DFT results

Mg$_{2}$O$_{6}$SnZr (#146) | r²SCAN | elastic constant C$_{11}$ 307 GPa | elastic constant C$_{12}$ 124 GPa | elastic constant C$_{13}$ 102 GPa | elastic constant C$_{33}$ 269 GPa | elastic constant C$_{44}$ 99.2 GPa | elastic constant C$_{14}$ 3.7 GPa
CoIrSi$_{2}$V$_{2}$ (#6) | r²SCAN | elastic constant C$_{44}$ 94.5 GPa | elastic constant C$_{55}$ 93.3 GPa | elastic constant C$_{66}$ 102 GPa | elastic constant C$_{15}$ -16.1 GPa | elastic constant C$_{25}$ 20.2 GPa | elastic constant C$_{35}$ 3.1 GPa
Ga$_{4}$Rh$_{5}$Zn (#123) | r²SCAN | elastic constant C$_{11}$ 327 GPa | elastic constant C$_{12}$ 152 GPa | elastic constant C$_{13}$ 150 GPa | elastic constant C$_{33}$ 322 GPa | elastic constant C$_{44}$ 92.1 GPa | elastic constant C$_{66}$ 95.1 GPa
C$_{18}$H$_{10}$N$_{4}$O$_{4}$Zn (#2) | r2SCAN+rVV10 | elastic constant C$_{44}$ 4.5 GPa | elastic constant C$_{55}$ 8.9 GPa | elastic constant C$_{66}$ 8.3 GPa | elastic constant C$_{14}$ 1.5 GPa | elastic constant C$_{15}$ -0.6 GPa | elastic constant C$_{16}$ -5.8 GPa